First-principles data

| Formula | Space group | Theory | Calculated least direct gap [eV] |
|---|---|---|---|
| rhombohedral CrSc₃O₆ | R3̄, no. 148 | revPBE+D3 | 2.18 |